First-principles data

Q: What does scalar-relativistic LDA give for a neutral Be atom interacting with a neutral Hf atom in vacuum (lowest electronic state found, classical scattering by the repulsive part of the potential, by centre-of-mass energy) (remark: not checked against measurements)?
A: The cross section for momentum transfer at an energy of 100 eV is 2.31 Å², the cross section for momentum transfer at an energy of 300 eV is 1.30 Å², the cross section for momentum transfer at an energy of 1000 eV is 0.608 Å² and the cross section for momentum transfer at an energy of 3000 eV is 0.269 Å².

Q: What does scalar-relativistic MP2 give for a neutral Si atom interacting with a neutral Mn atom in vacuum (lowest electronic state found, classical scattering by the repulsive part of the potential, by centre-of-mass energy) (remark: not checked against measurements; less sure, as one determinant describes the pair poorly)?
A: The cross section for momentum transfer at an energy of 100 eV is 2.93 Å², the cross section for momentum transfer at an energy of 300 eV is 1.77 Å², the cross section for momentum transfer at an energy of 1000 eV is 0.833 Å² and the cross section for momentum transfer at an energy of 3000 eV is 0.377 Å².

Task: estimate the scalar-relativistic r2SCAN result for a neutral Rb atom interacting with a neutral Hg atom in vacuum (lowest electronic state found, classical scattering by the repulsive part of the potential, by centre-of-mass energy) (remark: not checked against measurements).
Answer: cross section for momentum transfer at an energy of 100 eV 5.41 Å², cross section for momentum transfer at an energy of 300 eV 3.44 Å², cross section for momentum transfer at an energy of 1000 eV 1.97 Å² and cross section for momentum transfer at an energy of 3000 eV 1.08 Å²

Task: estimate the scalar-relativistic ωB97M-V result for a neutral Co atom interacting with a neutral Lu atom in vacuum (lowest electronic state found, classical scattering by the repulsive part of the potential, by centre-of-mass energy) (remark: not checked against measurements).
Answer: cross section for momentum transfer at an energy of 100 eV 3.83 Å², cross section for momentum transfer at an energy of 300 eV 2.54 Å², cross section for momentum transfer at an energy of 1000 eV 1.51 Å² and cross section for momentum transfer at an energy of 3000 eV 0.843 Å²

Q: What does scalar-relativistic CCSD(T) give for an isolated pair of neutral Ca and Pb atoms (lowest electronic state found, classical scattering by the repulsive part of the potential, by centre-of-mass energy) (remark: not checked against measurements)?
A: The cross section for momentum transfer at an energy of 100 eV is 5.09 Å², the cross section for momentum transfer at an energy of 300 eV is 3.05 Å², the cross section for momentum transfer at an energy of 1000 eV is 1.62 Å² and the cross section for momentum transfer at an energy of 3000 eV is 0.841 Å².

Task: estimate the scalar-relativistic ωB97M-V result for an isolated pair of neutral Sc and Zr atoms (lowest electronic state found, classical scattering by the repulsive part of the potential, by centre-of-mass energy) (remark: not checked against measurements).
Answer: cross section for momentum transfer at an energy of 100 eV 4.03 Å², cross section for momentum transfer at an energy of 300 eV 2.48 Å², cross section for momentum transfer at an energy of 1000 eV 1.30 Å² and cross section for momentum transfer at an energy of 3000 eV 0.634 Å²

Task: estimate the scalar-relativistic LDA result for a single gas-phase pair of neutral Bi atoms (lowest electronic state found, classical scattering by the repulsive part of the potential, by centre-of-mass energy) (remark: not checked against measurements).
Answer: cross section for momentum transfer at an energy of 100 eV 6.48 Å², cross section for momentum transfer at an energy of 300 eV 4.35 Å², cross section for momentum transfer at an energy of 1000 eV 2.60 Å² and cross section for momentum transfer at an energy of 3000 eV 1.49 Å²

Q: What does scalar-relativistic PBE0 give for a neutral Tc atom interacting with a neutral Ba atom in vacuum (lowest electronic state found, classical scattering by the repulsive part of the potential, by centre-of-mass energy) (remark: not checked against measurements)?
A: The cross section for momentum transfer at an energy of 100 eV is 5.31 Å², the cross section for momentum transfer at an energy of 300 eV is 3.50 Å², the cross section for momentum transfer at an energy of 1000 eV is 1.97 Å² and the cross section for momentum transfer at an energy of 3000 eV is 1.07 Å².

Task: estimate the scalar-relativistic MP2 result for a neutral Nb atom interacting with a neutral Sn atom in vacuum (lowest electronic state found, classical scattering by the repulsive part of the potential, by centre-of-mass energy) (remark: not checked against measurements).
Answer: cross section for momentum transfer at an energy of 100 eV 5.33 Å²

Q: What does scalar-relativistic LDA give for a neutral F atom interacting with a neutral Rb atom in vacuum (lowest electronic state found, classical scattering by the repulsive part of the potential, by centre-of-mass energy) (remark: not checked against measurements)?
A: The cross section for momentum transfer at an energy of 100 eV is 2.72 Å², the cross section for momentum transfer at an energy of 300 eV is 1.65 Å², the cross section for momentum transfer at an energy of 1000 eV is 0.807 Å² and the cross section for momentum transfer at an energy of 3000 eV is 0.362 Å².

Task: estimate the scalar-relativistic ωB97M-V result for an isolated pair of neutral Al and Ga atoms (lowest electronic state found, classical scattering by the repulsive part of the potential, by centre-of-mass energy) (remark: not checked against measurements).
Answer: cross section for momentum transfer at an energy of 100 eV 3.04 Å², cross section for momentum transfer at an energy of 300 eV 1.78 Å², cross section for momentum transfer at an energy of 1000 eV 0.884 Å² and cross section for momentum transfer at an energy of 3000 eV 0.407 Å²

Task: estimate the scalar-relativistic Hartree-Fock result for a neutral H atom interacting with a neutral Rh atom in vacuum (lowest electronic state found, classical scattering by the repulsive part of the potential, by centre-of-mass energy) (remark: not checked against measurements).
Answer: cross section for momentum transfer at an energy of 100 eV 1.04 Å², cross section for momentum transfer at an energy of 300 eV 0.513 Å², cross section for momentum transfer at an energy of 1000 eV 0.182 Å² and cross section for momentum transfer at an energy of 3000 eV 0.0578 Å²

Task: estimate the scalar-relativistic Hartree-Fock result for a single gas-phase pair of neutral Ca atoms (lowest electronic state found, classical scattering by the repulsive part of the potential, by centre-of-mass energy) (remark: not checked against measurements).
Answer: cross section for momentum transfer at an energy of 100 eV 3.87 Å², cross section for momentum transfer at an energy of 300 eV 2.06 Å², cross section for momentum transfer at an energy of 1000 eV 0.969 Å² and cross section for momentum transfer at an energy of 3000 eV 0.428 Å²

Q: What does scalar-relativistic MP2 give for a neutral Mg atom interacting with a neutral Co atom in vacuum (lowest electronic state found, classical scattering by the repulsive part of the potential, by centre-of-mass energy) (remark: not checked against measurements; less sure, as one determinant describes the pair poorly; far from CCSD(T), as second order isn't enough)?
A: The cross section for momentum transfer at an energy of 100 eV is 2.78 Å², the cross section for momentum transfer at an energy of 300 eV is 1.63 Å², the cross section for momentum transfer at an energy of 1000 eV is 0.764 Å² and the cross section for momentum transfer at an energy of 3000 eV is 0.351 Å².

Task: estimate the scalar-relativistic LDA result for a neutral N atom interacting with a neutral Pb atom in vacuum (lowest electronic state found, classical scattering by the repulsive part of the potential, by centre-of-mass energy) (remark: not checked against measurements).
Answer: cross section for momentum transfer at an energy of 100 eV 3.14 Å², cross section for momentum transfer at an energy of 300 eV 1.89 Å², cross section for momentum transfer at an energy of 1000 eV 0.956 Å² and cross section for momentum transfer at an energy of 3000 eV 0.453 Å²

Q: What does scalar-relativistic Hartree-Fock give for a neutral Ne atom interacting with a neutral Pd atom in vacuum (lowest electronic state found, classical scattering by the repulsive part of the potential, by centre-of-mass energy) (remark: not checked against measurements)?
A: The cross section for momentum transfer at an energy of 100 eV is 3.22 Å², the cross section for momentum transfer at an energy of 300 eV is 1.89 Å², the cross section for momentum transfer at an energy of 1000 eV is 0.942 Å² and the cross section for momentum transfer at an energy of 3000 eV is 0.443 Å².